Formula, Space group, Theory, Remark, Volume per atom [A^3/atom]
SrAu2P, I-4m2, DFT-r2SCAN, -, 23
Hf4Ti2Si3Ge, #8, MACE-MPA-0 (machine-learned potential), -, 18
Ga2Si2O7, C2/m, SevenNet-l3i5 (machine-learned potential), -, 11
CsRb3Te2Cl8Br4, P-4m2, PET-MAD-S 1.6 (machine-learned potential), -, 33
CsPbInCl6, #149, DFT-r2SCAN, -, 37
Pt10SeS7, P1, DFT-r2SCAN, -, 17
TiAu4, #87, DFT-r2SCAN, -, 17
ScTiNi2Pd4, P-4m2, DFT-r2SCAN, -, 14
Pb4Sn4Se2Te5S, C2/m, DFT-r2SCAN, -, 31
Rb2ZrBr3Cl3, Fmm2, MS1, -, 34
K3InBr4, #139, DFT-HSE06, -, 37
KLaSSe, #160, DFT-HSE06, -, 31
Mn3Co7, #123, DFT-PBEsol, not the ground state; doubtful, 10
BaSrTiMnSe6, #156, LAK, -, 27
Hf7Ta, Im-3m, HISS, -, 22
Pt4AgCu5, #123, EAM (force field), -, 13